| compound | space group | case | theory | remark | result |
|---|---|---|---|---|---|
| Zr₄AlAs | P4/mcc | - | GGA-PBEsol | - | density of states within about 0.4 eV of the Fermi level 0.658 states/eV per atom |
| Mg₂Cd₃Hg₃Se₂Te₆ | P1 | - | PBEsol+D3(BJ) | doubtful: it includes the strain energy of another functional's geometry | energy of mixing from MgCd3SeTe3 and MgHg3SeTe3 in the Cm structure -1.075 meV/atom |
| ScPt₂In | Fm-3m | - | HSE | - | density of states within about 0.2 eV of the Fermi level 0.346 states/eV per atom; mean Fermi velocity 9.364 10⁵ m/s |
| Ti₂AgAl₃ | P3m1 | neutral Ti-on-Ag antisite (Ti(Ag)), periodic cell with 24 atoms | AM05 | - | density of states within about 0.4 eV of the Fermi level 0.801 states/eV per atom |